Calculated properties

Calculations on K₄HI₃ (Pm-3m) with DFT-PBEsol (remark: doubtful: the cell and its end members may not have kept one structure) yield a ΔH_mix relative to KI (Fm-3m) and KH (Fm-3m) of 71.84 meV per atom.
With PET-OMAD-S (machine-learned potential), we obtain for K₄H₃I (Pm-3m) (remark: doubtful: the cell and its end members may not have kept one structure) a ΔH_mix relative to KI (Fm-3m) and KH (Fm-3m) of 119.5 meV per atom.